amorphous Si3N4 with 4.3 NH2 and 4.3 NH per nm², reaction N-H* + HfCp(NMe2)3 → N-Hf(C5H5)(NMe2)2* + HNMe2 (HfCp(NMe2)3 = (cyclopentadienyl)tris(dimethylamido)hafnium) at a full inhibitor layer of methanesulfonic acid (bound by MeSO3H + NH2* → CH3SO3* + NH3; 3.4 per nm²), less one molecule per cell,, 1.16 nm² cell, gas at 10 Pa by transition-state theory on rev-vdW-DF2//r2SCAN+rVV10 (remark: not checked against measurements; a spectator ligand has slipped on or left its metal; its edge-sharing tetrahedra may be unusually reactive; no saddle was found; one patch of a glass that a learned potential made; the products lie above the transition state; the slab has a lower form; with estimated vibrations) -> log10 of the net turnover frequency in s⁻¹ at 150 °C, neglecting competing reactions -20.7, log10 of the net turnover frequency in s⁻¹ at 250 °C, neglecting competing reactions -17.5, log10 of the net turnover frequency in s⁻¹ at 350 °C, neglecting competing reactions -15.4
defect complex of an oxygen vacancy and an added nitrogen atom near the a-SiO<sub>2</sub>/a-InGaZnO<sub>4</sub> heterointerface (model 2), 1.2 Å from interface 1 on the amorphous InGaZnO<sub>4</sub> side by HSE06 (remark: one site in one model) -> integrated spin density in charge state 0 1 μ_B, shortest bond length of the N atom, to Zn, charge state 0 1.903 angstrom, IAO partial charge on N (charge state 0) -1.03 e, largest atomic Hirshfeld spin population, on N, charge state 0 0.82 μ_B
clean Mo(110), ordered monolayer of the sulfonic acid C4H10O3S (R-SO3H → RSO3* + ½ H2, R = butyl) by r2SCAN+rVV10 on rev-vdW-DF2 geometries (remark: not checked against measurements; a small difference, which magnifies errors) -> differential reaction energy per molecule from 3.58 to 4.09 molecules/nm² (negative = favorable) -3.3 eV, differential reaction energy per molecule from 4.09 to 4.77 molecules/nm² (negative = favorable) -3.1 eV
non-crystalline Al<sub>2</sub>O<sub>3</sub> with 7.2 surface OH groups per square nanometer, reaction O-H* + SiMe2Cl2 → O-SiMe2Cl* + HCl (SiMe2Cl2 = dichlorodimethylsilane), supercell area 1.11 nm², p<sub>gas</sub> = 10 Pa by transition-state theory on rev-vdW-DF2//r2SCAN+rVV10 (remark: this method missed its lab check on sticking probabilities; one patch of a glass that a learned potential made; the adsorbed product is no minimum; the slab has a lower form) -> log10 of the net turnover frequency in s⁻¹ at 150 °C, neglecting competing reactions 4.4, log10 of the net turnover frequency in s⁻¹ at 250 °C, neglecting competing reactions 4.3, log10 of the net turnover frequency in s⁻¹ at 350 °C, neglecting competing reactions 4.2, log10 of the net turnover frequency in s⁻¹ at 450 °C, neglecting competing reactions 3.9
clean m-HfO<sub>2</sub>(-111), C atom (in C4F5; bonded to 2 F and C) of reacted hexafluorobutadiene (split into C4F5 (on Hf and O) and F (on Hf)), surface coverage 0.76 nm⁻² by r2SCAN ΔSCF on r2SCAN+rVV10 geometries (remark: not checked against measurements; other products may be lower) -> ΔBE_initial-state(C 1s) vs. C bonded to 2 F and C in C<sub>4</sub>F<sub>6</sub>(g) 0.50 eV
H-covered GaN(0001), reaction GaCH3(g) + H* → GaH(CH3)* (insertion in a surface bond) at a surface Ga atom, H on three top atoms in four, 1.05 nm² cell by HSE06-D3(BJ)//r2SCAN+rVV10 (remark: not checked against measurements; other bonds change too) -> reaction energy ΔE, separated reactants → product -2.35 eV
amorphous In-Ga mixed oxide with a molar In-to-Ga ratio of 2:1, Ga atom (bonded to 4 O at 1.81 to 1.91 Å) (the lower in coupling of 2 such), pristine structure from quench run 1 by r2SCAN (remark: such values missed their lab check; a learned potential made the glass) -> ⁷¹Ga QCC (C_Q) 19.3 MHz, quadrupole asymmetry parameter η 0.75
OH-terminated α-cristobalite SiO<sub>2</sub>(101) with 4.9 single Si-OH groups per nm², band of the O-H stretch of weakly hydrogen-bonded OH bonded to Si (one mode per cell) at the reacting site after the step O-H* + SiMe2(NMe2)2 → O-SiMe(NMe2)2* + CH4, supercell cross-section 1.6 nm² by PBEsol (remark: the product may have lower forms) -> d<sub>avg</sub> of the bonds involved in the stretching mode 0.980 angstrom
clean Si(001)-2×1, band of the antisymmetric deformation of CH3 bonded to Si (2 modes per cell) at the reacting site after the step SiH3CH3(g) → SiH2CH3* + H* (at the two atoms of one dimer (bare Si and bare Si)), 2.4 nm² cell by rev-vdW-DF2 (remark: not checked against measurements; the product may have lower forms) -> per-cell infrared absorption intensity for light polarized normal to the surface 3.1 km/mol
formation of RhH(CH<sub>3</sub>O)(acac) from Rh(acac) and CH<sub>3</sub>OH via gas-phase oxidative addition, acac: acetylacetonate by ωB97M-V//ωB97X-D3(BJ) (remark: this method missed its lab check on activation energies; a ground state's spin is unsure) -> activation enthalpy ΔH‡ at 298 K for the singlet pathway from isolated reactants -4.3 kJ mol⁻¹
non-defect Al-O bond near the interface of a-Al<sub>2</sub>O<sub>3</sub> covered by a-HfO<sub>2</sub>, 1.3 Å into the amorphous Al2O3 from interface 1, total charge 0, reaction: Al-O + H2 → Al-H + H-O by HISS + transition-state theory with a kT/h prefactor (remark: one path at one site in one model; the bonds that change differ from those named; not checked against measurements) -> log₁₀ of the forward reaction rate (s⁻¹) including zero-point energy at 125 °C -4.3, log₁₀ of the forward reaction rate (s⁻¹) including zero-point energy at 400 °C 2.9, log10 of the ZPE-corrected reverse rate constant in s⁻¹ at 125 °C 6.1, log10 of the ZPE-corrected reverse rate constant in s⁻¹ at 400 °C 9.1
an isolated pair of neutral Ar and Tc atoms, lowest electronic state found, classical scattering by the repulsive part of the potential, by centre-of-mass energy by scalar-relativistic MP2 (remark: not checked against measurements) -> transport cross-section σ<sub>tr</sub> at E = 100 eV 3.95 Å², transport cross-section σ<sub>tr</sub> at E = 300 eV 2.42 Å², transport cross-section σ<sub>tr</sub> at E = 1000 eV 1.27 Å², transport cross-section σ<sub>tr</sub> at E = 3000 eV 0.613 Å²